First-principles data

IrPt$_4$ (I4/m) was studied in GGA-PBEsol, where its electronic DOS in a window of about ±0.2 eV centered on the Fermi energy equals 1.620 states/eV per atom.

Within r2SCAN meta-GGA, a (100) slab of NRuV (I-4m2) (d$_{slab}$ = 6.1 Å) is found to have an electronic DOS in a window of about ±0.2 eV centered on the Fermi energy of 0.802 states/eV per atom.

Within DFT-LDA, AuIn$_2$Sn$_2$ (C222) is found to have an electronic DOS in a window of about ±0.4 eV centered on the Fermi energy of 0.404 states/eV per atom.

Within GGA-PBE, a (001) slab of cuprostibite (Cu$_2$Sb) (d$_{slab}$ = 12.3 Å) is found to have a workfunction of 4.55 eV.